Compound & Space group & System & Method & Volume [Å3/atom] \\
\hline
Mo5Ir & Amm2 & - & PET-OMat-S (machine-learned potential) & 15.7 \\
NaAg3TiTe4 & P-43m & - & SevenNet-l3i5 (machine-learned potential) & 32.6 \\
Y$_{2}$PdCu$_{3}$Ga$_{4}$ & P$\bar{4}$m2 & - & HSE06 & 17.4 \\
Ba$_{2}$CoZnO$_{2}$S$_{2}$ & P3m1 & biaxially strained by +3.6% in the (0001) plane & MACE-MPA-0 (machine-learned potential) & 23.0 \\
NbCo$_{4}$Ti$_{5}$ & P4/mmm & pressurized to 3 GPa & r2SCAN & 13.9 \\
Cu$_{3}$Pt$_{3}$NiSn & Amm2 & - & SevenNet-l3i5 (machine-learned potential) & 14.5 \\
RhSiS & P2$_{1}$/c & - & PET-MAD-S 1.6 (machine-learned potential) & 15.6 \\
MgSc$_{2}$Ni & P4/mmm & - & mBEEF & 19.8 \\
In$_{3}$Al$_{3}$As$_{4}$P$_{2}$ & Cm & pressurized to 1.5 GPa & PBEsol & 23.9 \\
ordered Ba$_{2}$CN$_{2}$BrI$_{0.5}$Cl$_{0.5}$ & P1 & - & PBEsol & 26.1 \\
CsK$_{2}$TlCl$_{4}$ & P2/m & - & r2SCAN & 34.4 \\
CaLi & Pm$\bar{3}$m & - & mBEEF & 31.6 \\